At the SevenNet-0 (machine-learned potential) level, Al8P4As3Sb (P3m1) (-0.75% uniaxial strain along [11-20]) shows a wavenumber of the lowest-lying optical phonon at the Brillouin zone centre (negative if imaginary) of 32.64 1/cm.
At the DFT (PBEsol) level, cubic CdScLaMg (#216) (uniaxial strain ∥ [100]: -1%) shows a wavenumber of the lowest-lying optical phonon at the Brillouin zone centre (negative if imaginary) of 99.16 1/cm.
At the DFT (PBEsol) level, RbTlSe (R3m) shows a wavenumber of the lowest-lying optical phonon at the Brillouin zone centre (negative if imaginary) of 64.72 1/cm, a one-third of the trace of the high-frequency dielectric tensor of 6.083 and a directionally averaged long-wavelength refractive index of 2.466.
At the DFT (PBEsol) level, rhombohedral W2GaCuO6 (#146) shows a wavenumber of the lowest-lying optical phonon at the Brillouin zone centre (negative if imaginary) of -162.2 1/cm.
At the MACE-MPA-0 (machine-learned potential) level, tetragonal Zn4Cu6VTa (#139) (at 20 gigapascals) shows a wavenumber of the lowest-lying optical phonon at the Brillouin zone centre (negative if imaginary) of 95.31 1/cm.
According to r2SCAN meta-GGA, trigonal TlMgO6Br (#149) has a wavenumber of the lowest-lying optical phonon at the Brillouin zone centre (negative if imaginary) of 80.02 1/cm.
At the r2SCAN meta-GGA level, tetragonal PtTa7 (#139) shows a wavenumber of the lowest-lying optical phonon at the Brillouin zone centre (negative if imaginary) of 101.2 1/cm.
At the MACE-MPA-0 (machine-learned potential) level, V2Ta3 (R-3m) shows a wavenumber of the lowest-lying optical phonon at the Brillouin zone centre (negative if imaginary) of 97.84 1/cm.
According to DFT (PBEsol), orthorhombic AlMoTaTi (#47) (remark: doubtful: it relaxed to a cell whose proportions differ from the given one's by over 8%) has a wavenumber of the lowest-lying optical phonon at the Brillouin zone centre (negative if imaginary) of 131.8 1/cm.
According to DFT (PBEsol), ScTaIr2 (Cmmm) has a wavenumber of the lowest-lying optical phonon at the Brillouin zone centre (negative if imaginary) of -34.30 1/cm.
At the DFT (PBEsol) level, Ni2SiO4 (Fd-3m) shows a wavenumber of the lowest-lying optical phonon at the Brillouin zone centre (negative if imaginary) of 162.8 1/cm.
At the DFT (PBEsol) level, ZrAu2Ga (I4/mmm) shows a wavenumber of the lowest-lying optical phonon at the Brillouin zone centre (negative if imaginary) of 83.71 1/cm.
According to DFT (PBEsol), hexagonal AlZnNiZr (#187) has a wavenumber of the lowest-lying optical phonon at the Brillouin zone centre (negative if imaginary) of 123.4 1/cm, a ρab (phonon-limited, 300 K) of 34.19 micro-ohm cm, a c-axis electron-phonon resistivity at room temperature of 43.07 micro-ohm cm, an e-ph coupling constant of 0.239 and a mean free path le of conduction electrons at room temperature of 8.083 nm.
According to r2SCAN meta-GGA, tetragonal Nb2ZrN (#129) has a wavenumber of the lowest-lying optical phonon at the Brillouin zone centre (negative if imaginary) of 84.57 1/cm.
At the DFT (PBEsol) level, rhombohedral ErCsS2 (#166) (+2.4% biaxial (0001) strain at constant perpendicular cell length) shows a wavenumber of the lowest-lying optical phonon at the Brillouin zone centre (negative if imaginary) of 52.19 1/cm.
According to DFT-LDA, orthorhombic SO2 (#41) (at 1 gigapascals) has a wavenumber of the lowest-lying optical phonon at the Brillouin zone centre (negative if imaginary) of 79.34 1/cm.